DFT (PBEsol) run on Ba3OsRu2Rh3P6 (F222) finished: V/N = 19 A^3/atom
HISS run on TaWS3Te (P1), neutral W antisite on the Ta site (WTa) (6-fold site), simulation box of 24 atoms finished: density of electronic states g(E) within roughly 0.4 eV on either side of the Fermi level = 0.276 states/eV per atom
r2SCAN+SOC run on Nb12CuPb3 (Fm-3) (remark: doubtful: it includes the strain energy of another functional's geometry) finished: energy of mixing ΔE_mix (reference states: Nb3Cu and Nb3Pb, both in space group Pm-3n) = 33.68 meV atom⁻¹
DFT (PBEsol) run on Cd2Hg3S3Se2 (Imm2), (010) slab, 4.2 Å thick film finished: electron affinity χ = 4.2 eV
DFT (PBEsol) run on BeZnTe2 (Pmn21) finished: enthalpy of formation = -0.4 eV per atom
HSE06 hybrid DFT run on Co2Se3 (R-3c), (0001) slab, 7.7 Å thick film finished: ionization potential (IP) = 5.8 eV
DFT (PBEsol) run on TaIr5 (Cmmm), (100) slab, 7.7 Å thick film finished: surface energy = 3.5 J/m²
r2SCAN meta-GGA run on Na2LaSbTe4 (P2/m) finished: theoretical largest gap near EF = 1.128 eV, theoretical energy gap between occupied and unoccupied states = 1.128 eV